Simulation summary

When an unsupported (101) nanosheet comprising 6 cationic layers of t-HfO2 (P42/nmc) (indexed on a 3.6 × 3.6 × 5.2 Å cell, 1×2 cell, bare, doped with 1 Si for Hf per 89 Å² cell, dopants in the second cation layer) is calculated with LDA on r2SCAN+rVV10 geometries (remark: the same calculation in r2SCAN+rVV10 missed its lab check), the Si segregation energy relative to the slab centre (negative if favourable) is -0.259 eV per Si.